{"compound": "antiperovskite Sc3InN", "space_group": "Pm-3m", "system": "r2SCAN structure", "method": "r2SCAN + spin-orbit coupling + Boltzmann transport with a constant relaxation time", "remark": "the same calculation in r2SCAN missed its lab check on Hall coefficients for a constant mean free path", "ordinary weak-field Hall coefficient at 295 K (negative if electron-like) [×10⁻¹⁰ m³/C]": -4.23}
{"compound": "melt-quenched amorphous InGaZnO4 (quench rate 3 K/ps)", "system": "O atom (bonded to 1 In, 1 Ga and 2 Zn; 2.81 Å from the defect) at an O vacancy (charge +2; the missing O was bonded to 1 In and 2 Ga; nearest metals Ga at 2.4 Å, Zn at 2.7 Å, Ga at 2.7 Å, In at 2.8 Å and Zn at 2.8 Å)", "method": "LAK on r2SCAN geometries", "remark": "such values missed their lab check; a learned potential made the glass", "quadrupole coupling C_Q of ¹⁷O [MHz]": -2.65}
{"compound": "monolayer GaS on a polar monolayer of CuInP2S6", "system": "√3×√3 on 1×1 cells, rotated by 30°, the polar layer strained to fit, the polar layer's dipole away from GaS, which lies on its side without the Cu", "method": "HSE06 on r2SCAN+rVV10 geometries", "remark": "not checked against measurements", "calculated band gap [eV]": 2.3}
{"compound": "diffusion of the Si self-interstitial along the (103)[010] symmetric tilt grain boundary in C11b MoSi2", "method": "PBEsol", "remark": "not checked against measurements", "segregation energy from the same defect in bulk MoSi2 (negative if bound) [eV]": -0.75}
{"compound": "perovskite cell of 8 SrTiO3 units with 4 of its titanium atoms replaced by hafnium", "system": "one quasi-random cell, stress-free, space group Cc, pseudocubic axes a ≤ b ≤ c", "method": "PBEsol", "remark": "not checked against measurements; omits the quantum motion that keeps real SrTiO3 non-polar; includes local shifts around the defects", "mean polar displacement of Ti along a [Å]": 0.053, "mean polar displacement of Ti along b [Å]": 0.077, "mean polar displacement of Ti along c [Å]": 0.077}
{"compound": "LaF3(0001)", "system": "reaction La* + 3 F* + 2 Ga(NMe2)3(g) → La vacancy + LaF(NMe2)2(g) + 2 GaF(NMe2)2(g) at a top La atom (originally bonded to 9 F), 1.33 nm² cell", "method": "r2SCAN+rVV10", "remark": "this method missed its lab check on which materials etch", "overall reaction energy per atom removed [eV]": 7.87}
{"compound": "zinc-blende InAs", "space_group": "F-43m", "system": "Cd on In's site, in the growth that favours it most, with chemical potentials relative to the elements of -0.19 eV for Cd and -0.62 eV for In", "method": "r2SCAN+rVV10 with HSE06 band edges + a hydrogenic model with r2SCAN's band mass", "remark": "not checked against measurements", "formation energy with Fermi level at valence band top (charge 0) [eV]": 0.73}
{"compound": "a-HfO2 (6.7 OH/nm²) after dissociative adsorption of MoCl5 into MoCl4* and Cl*", "system": "H2 adsorbed, 1.19 nm² cell, gas at 10 Pa", "method": "transition-state theory on r2SCAN+rVV10", "remark": "not checked against measurements; one patch of a glass that a learned potential made", "log10 of the equilibrium fractional coverage by the intact molecule, ignoring reactions (250 °C)": -8.1}
{"compound": "grain-boundary Cl in fcc Cu (Σ13 symmetric tilt, plane (510), axis [001])", "system": "1.02 solute atoms per nm²", "method": "r2SCAN", "remark": "this method missed its lab check", "segregation energy from its most stable site in bulk Cu (negative if bound) (most stable site) [eV]": -1.40}
{"compound": "the gas-phase dissociative ionization e⁻ + TaCl(NMe2) → TaCl + NMe2⁺ + 2 e⁻", "method": "PBE0-D3(BJ)//ωB97X-D3(BJ)", "remark": "not checked against measurements; a ground state's spin is unsure; the ion is taken intact, though it has a lower isomer", "thermochemical threshold energy at 0 K [eV]": 12.99}
{"compound": "adsorbate-free c(4×4)β GaAs(001)", "system": "neutral Sb atom on As's site, 1.28 nm² cell", "method": "rev-vdW-DF2//r2SCAN+rVV10", "remark": "r2SCAN+rVV10 missed its lab check", "segregation energy from the eighth atomic layer to the top atomic layer (negative if favourable) [eV]": -0.75, "segregation energy from the eighth atomic layer to the second atomic layer (a fourfold site next to two anions) (negative if favourable) [eV]": -0.34, "segregation energy from the eighth atomic layer to the second atomic layer (a threefold site next to one anion) (negative if favourable) [eV]": -0.47, "segregation energy from the eighth atomic layer to the fourth atomic layer (negative if favourable) [eV]": -0.16, "segregation energy from the eighth atomic layer to the sixth atomic layer (negative if favourable) [eV]": 0.02}
{"compound": "the aqueous conversion of [Zn(C2H2N3)(H2O)5]⁺ (octahedral, singlet, ligand bound by 1 ring N) to [Zn(C2H2N3)(H2O)4]⁺ (trigonal bipyramidal, singlet, ligand bound by 1 ring N)", "system": "balanced by liquid water; ligand, in any protonation state: 1,2,4-triazole", "method": "ωB97M-V/SMD//B3LYP-D4 with no outer waters", "remark": "not checked against measurements", "standard Gibbs energy change at 25 °C [kJ/mol]": -2.5}
{"compound": "the aqueous equilibrium [MoO2(C4H4O6)(OH)(H2O)]⁻ ⇌ [MoO2(C4H3O6)(OH)(H2O)]²⁻ + H⁺", "system": "ligand, in any protonation state: L-tartrate", "method": "r2SCAN-D4/SMD//B3LYP-D4 with 12 explicit outer waters", "remark": "the same calculation in ωB97M-V/SMD missed its lab check; the method's mean absolute error on like measurements is 2.6 log units", "pKa at 25 °C": -1.4}
{"compound": "(2×1)-reconstructed Si(100) surface with one Si–OH and one Si–H per dimer, all Si–OH on the same side of the row", "system": "surface Si atom (bonded to H and 2 Si, and to F of the adsorbate; 1.5 Å below the adsorbate-free surface's top heavy atom) beside reacted SF6 (split into F4S (with no bond to the surface) and 2 × F (on Si)), coverage 0.85 per nm²", "method": "r2SCAN ΔSCF on r2SCAN+rVV10 geometries", "remark": "its lab check passed, but had no case like this; other products may be lower", "core-level Si 2p3/2 binding energy (from the vacuum level of the adsorbate-free surface, calibrated to one measured line) [eV]": 104.97, "core-level Si 2p3/2 binding-energy shift (relative to the substrate's own line) [eV]": 1.40, "initial-state part of the Si 2p3/2 shift (relative to the substrate's own line) [eV]": 0.74, "final-state (screening) part of the Si 2p3/2 shift (relative to the substrate's own line) [eV]": 0.66}
{"compound": "two-atom system of uncharged Sc and Br in free space", "system": "lowest electronic state found, classical scattering by the repulsive part of the potential, by centre-of-mass energy", "method": "scalar-relativistic r2SCAN", "remark": "not checked against measurements", "momentum-transfer cross section (at 100 eV) [Å²]": 4.12, "momentum-transfer cross section (at 300 eV) [Å²]": 2.44, "momentum-transfer cross section (at 1000 eV) [Å²]": 1.19, "momentum-transfer cross section (at 3000 eV) [Å²]": 0.587}
{"compound": "hafnon (hafnium silicate)", "system": "Si-on-Hf antisite defect (Si_Hf), in its lowest form at each charge", "method": "HSE06", "remark": "the supercell may bias an open shell's anisotropy; it may have changed its form; not checked against measurements", "transition level above the valence band top at a hydrostatic volume change of -1.5% (0/-1) [eV]": 5.467, "transition level above the valence band top at +2% biaxial strain in the (001) plane (0/-1) [eV]": 4.390}
{"compound": "gaseous RuF3(NH2)", "system": "name: amidotrifluororuthenium", "method": "r2SCAN-D4//ωB97X-D3(BJ)", "remark": "a ground state's spin is unsure", "electronic energy of the singlet relative to the quintet [eV]": 0.45, "electronic energy of the triplet relative to the quintet [eV]": 0.19}
{"compound": "second transition state in the aqueous cleavage of the Si-O bond of SiF3-OSiH3 (a cluster model of SiO2) by HO2⁻ (keeping its O-O bond)", "system": "3 further explicit waters, etchant at 1 mol/L, associative path; at this point: Si-O forms", "method": "B3LYP-D4/C-PCM", "Si-O distance (bond to the leaving group) [Å]": 1.676, "magnitude of the imaginary frequency [cm-1]": 75, "Si-O distance (forming bond) [Å]": 2.945, "angle between the forming bond and the bond to the leaving group [degrees]": 76}
{"compound": "asymmetric 35.4° grain boundary (1 -4 1)/(-11 -4 5) (Σ27) in bcc Ta", "method": "PBEsol + spin-orbit coupling + Landauer transport", "remark": "the same calculation in r2SCAN missed its lab check", "specific resistance [fΩ m²]": 0.824, "mean electron reflection probability (incident from the (1 -4 1) grain) [%]": 59.8, "mean electron reflection probability (incident from the (-11 -4 5) grain) [%]": 59.2, "Landauer conductance per area [×10¹⁵ S/m²]": 0.7217}
{"compound": "two-atom system of uncharged Co and Re in free space", "system": "lowest electronic state found, the interaction energy over the bare nuclei's repulsion", "method": "scalar-relativistic r2SCAN", "remark": "not checked against measurements; r2SCAN's free Co atom has a configuration that isn't the lowest in CCSD(T); lacks spin-orbit coupling, which matters here", "screening function (1.6 Å apart)": 0.000174, "screening function (1.8 Å apart)": -2.56e-05, "screening function (2 Å apart)": -0.000130}
{"compound": "Zr-doped o-HfO2 (Pca2₁) at 50% of the cation sites, with the dopants layered in successive adjacent cation planes perpendicular to a", "system": "stress-free, Hf16Zr16O64 cell, lowest unconstrained path found for polarization reversal in 32 formula units", "method": "HSE06 on r2SCAN+rVV10 geometries", "remark": "not checked against measurements", "switching barrier [meV per formula unit]": 67.3}
{"compound": "bcc Mo(111) with one adsorbed Cl atom per cell", "system": "155 Å² surface cell", "method": "LAK + Boltzmann transport", "remark": "the same calculation in r2SCAN missed its lab check", "diffuseness 1 - p of electron scattering (share of drift momentum lost, 0 if specular)": 0.957, "added resistivity times thickness per surface of a thick film [μΩ cm nm]": 11.37, "diffuse-scattering cross-section per defect [Å²]": 1.3, "rise in resistivity times thickness over the clean surface's, scaled to one defect per nm² [μΩ cm nm]": 0.15}
{"compound": "a-SiO2 (4.1 OH/nm²)", "system": "reaction O-H* + Si2H6 → O-SiH2(SiH3)* + H2 (first ligand exchange), 1.45 nm² cell", "method": "transition-state theory on r2SCAN+rVV10", "remark": "this method missed its lab check on barriers; one patch of a glass that a learned potential made", "log10 of the rate of crossing the barrier in s⁻¹ (from the gas at 1 Torr, per free site, 100 °C)": -12.4, "log10 of the rate of crossing the barrier in s⁻¹ (from the gas at 1 Torr, per free site, 200 °C)": -9.7, "log10 of the rate of crossing the barrier in s⁻¹ (from the gas at 1 Torr, per free site, 300 °C)": -7.9, "log10 of the rate of crossing the barrier in s⁻¹ (from the gas at 1 Torr, per free site, 400 °C)": -6.6, "log10 of the rate constant of crossing the barrier in s⁻¹ (from the adsorbed state, 100 °C)": -8.4, "log10 of the rate constant of crossing the barrier in s⁻¹ (from the adsorbed state, 200 °C)": -4.4}
{"compound": "Si–O bond cleavage in SiF3-OAs(OH)2 (a cluster model of As-doped oxide) by aqueous H3PO4", "system": "3 further explicit waters, etchant at 1 mol/L, associative path", "method": "ωB97M-V/C-PCM//B3LYP-D4", "remark": "this method missed its lab check", "Gibbs energy of the fourth transition state relative to the separated reactants (Si-O breaks, 25 °C) [kJ/mol]": 52.0, "Gibbs energy of the product complex relative to the separated reactants (25 °C) [kJ/mol]": 39.9}
{"compound": "electron-impact ion-pair formation from gas-phase SiFClBr giving SiClBr⁺ and F⁻", "method": "PBE0-D3(BJ)//ωB97X-D3(BJ)", "remark": "not checked against measurements", "thermochemical threshold energy at 0 K [eV]": 10.69}
{"compound": "clean (110)-oriented RuAl surface", "system": "Cl atom (in Cl2Si; bonded to Si, and to Ru of the surface) of reacted SiCl4 (split into Cl2Si (on Ru) and 2 × Cl (on Al and Ru)), coverage 1.00 per nm²", "method": "r2SCAN ΔSCF on r2SCAN+rVV10 geometries", "remark": "not checked against measurements; other products may be lower", "core-level Cl 2p3/2 binding-energy shift (relative to Cl bonded to Si in gaseous SiCl4, after adding the adsorbate-free surface's work function) [eV]": -2.70, "initial-state part of the Cl 2p3/2 shift (relative to Cl bonded to Si in gaseous SiCl4, after adding the adsorbate-free surface's work function) [eV]": 0.22, "final-state (screening) part of the Cl 2p3/2 shift (relative to Cl bonded to Si in gaseous SiCl4, after adding the adsorbate-free surface's work function) [eV]": -2.92}
{"compound": "perovskite cell of 8 BaTiO3 units with 2 of its barium atoms replaced by calcium", "system": "one quasi-random cell, stress-free, space group P4mm, pseudocubic axes a ≤ b ≤ c, single domain at 0 K and fixed strain", "method": "PBEsol", "remark": "the same calculation in r2SCAN+rVV10 missed its lab check; the perovskite cell's tilts and polarity may come from its cation order; the cell is polar, so this may be a frozen ferroelectric's response", "permittivity between fields of ±1 MV/cm (along b)": 180, "polarization induced by 1 MV/cm (along b) [μC/cm²]": 15.81, "energy density stored at 1 MV/cm (along b) [J/cm³]": 5.55}
{"compound": "rutile (titanium dioxide)", "system": "Cu dopant on a Ti site (Cu_Ti), charge -1, spin 1, about D2h symmetry, nucleus: O with 2 Ti at 1.91 to 1.92 Å and 1 Cu at 1.99 Å, 1.99 Å from the atom with the most spin, mean of 2 alike", "method": "HSE06", "isotropic ¹⁷O hyperfine coupling a [MHz]": -32.8, "axial ¹⁷O hyperfine coupling b (A∥ = a + 2b) [MHz]": -9.01, "quadrupole coupling eQVzz/h of ¹⁷O [MHz]": -3.92, "field-gradient asymmetry η": 0.46, "net spin on the atom (in its Voronoi cell) [electrons]": 0.107, "net s spin on the atom (in its PAW sphere) [electrons]": 0.008}
{"compound": "interstitial hydrogen in amorphous indium gallium zinc oxide (In:Ga:Zn = 1:1:2)", "system": "162-atom sample no. 8", "method": "r2SCAN", "remark": "a learned potential made the glass; not checked against measurements; the RPA puts such levels lower in energy; the trap may ionise in a larger cell", "transition level below conduction band (+1/-1, between each charge's most stable site) [eV]": -0.50}
{"compound": "gas-phase dissociation SiF(OEt) → SiF + OEt", "method": "r2SCAN-D4//ωB97X-D3(BJ)", "remark": "not checked against measurements; a structure keeps a stray imaginary mode", "bond dissociation energy at 0 K [eV]": 4.72}
{"compound": "La-doped monoclinic ZrO2 (P21/c) with La on 6.25% of cation sites and charge-compensating vacancies on 1.56% of O sites", "system": "clamped to the polar phase's (001) plane at -3% biaxial strain, in its own lowest orientation, one quasi-random Zr30La2O63 cell", "method": "r2SCAN+rVV10", "mean Born effective charge of La [e]": 4.37, "mean Born effective charge of Zr [e]": 5.30, "mean Born effective charge of O [e]": -2.66}
{"compound": "NH2/Ir(211)", "system": "1.09 nm² cell", "method": "r2SCAN+rVV10//rev-vdW-DF2", "mean formation energy per adsorbate (0.9 per nm², against NH3(g) and H2(g)) [eV]": -1.43, "mean formation energy per adsorbate (3.7 per nm², against NH3(g) and H2(g)) [eV]": -1.17, "mean formation energy per adsorbate (5.5 per nm², against NH3(g) and H2(g)) [eV]": -0.98, "mean formation energy per adsorbate (7.3 per nm², against NH3(g) and H2(g)) [eV]": -0.75, "mean formation energy per adsorbate (9.1 per nm², against NH3(g) and H2(g)) [eV]": -0.57, "mean formation energy per adsorbate (11.0 per nm², against NH3(g) and H2(g)) [eV]": -0.47}